First-principles data

| crystal | space group | functional | Fermi-level density of states [per eV per atom] |
|---|---|---|---|
| Y5Ag2Bi | I4/mcm, #140 | r²SCAN | 0.90 |
| CrGeON | P4/mmm, #123 | r²SCAN | 0.31 |
| Pd3Ag4 | Immm, #71 | r²SCAN | 0.36 |
| LiPa2Pt3 | C2/m | r²SCAN | 0.88 |
| Sr2NiPtO6 | P21/c, #14 | r²SCAN+U | 0.34 |
| MoAl3 | Immm, #71 | r²SCAN | 0.33 |
| ScNi2In2 | P-3m1 | r²SCAN | 0.34 |
| SrFeZr2N4 | Cmcm, #63 | r²SCAN | 0.27 |